Simulation summary

| crystal | space group | case | method | remark | mean electron effective mass [m_e] | experiment |
|---|---|---|---|---|---|---|
| SrBaTi2O6 | No. 123 | +2% biaxial strain in the (001) plane | PBEsol | - | 0.58 | - |
| Zn5SSe4 | R3m | +1% biaxial strain in the (0001) plane | PBEsol | - | 0.10 | - |
| 24R-silicon carbide | - | at 4 GPa | GFN1-xTB (tight binding) | - | 0.60 | SiC (phase not stated) at ambient pressure: electron mass = 0.6 m_e (mean value) |
| Sb2SeTe2 | - | 2D form, +1.5% uniaxial strain along a shortest lattice vector | PBEsol | - | 0.10 | - |
| C-type lutetium pyrosilicate | - | - | PBEsol | - | 0.46 | - |
| Cs2Ni3P2I2 | Fmm2 | at 2 GPa | LDA | - | 0.69 | - |
| LaAgTi2O6 | P4/mmm | +1.2% biaxial strain in the (001) plane | PBE | doubtful | 0.67 | - |
| LiAgTaNbO6 | No. 146 | on the lattice of NaLiTaNbO6 | PBEsol | - | 1.28 | - |
| Na2TaNbO6 | No. 148 | - | PBE | doubtful | 0.48 | - |
| GaAl2B2As5 | Imm2 | -1% uniaxial strain along [100] | PBEsol | doubtful: the gap is so narrow that the bands may be inverted | 0.36 | - |
| W2MoO9 | No. 164 | -1.6% uniaxial strain along [0001] | PBEsol | doubtful: the gap is so narrow that the bands may be inverted | 0.22 | - |
| KSn4P3O12 | No. 161 | +2.4% biaxial strain in the (0001) plane, other dimensions held | revTPSS | doubtful: the cells may differ in a second way, such as a distortion that only some of them made, so their differences needn't come from the stated change | 1.36 | - |
| InGe2SbS5 | - | 2D form | PBE | - | 0.23 | - |
| C11Si | Cm | - | PBEsol | - | 0.62 | - |
| Hf3Si3N8 | No. 174 | on the lattice of Ge3Si3N8 | PBEsol | - | 0.44 | - |
| B2NP | Amm2 | at 1 GPa | r2SCAN+D3(BJ) | - | 0.44 | - |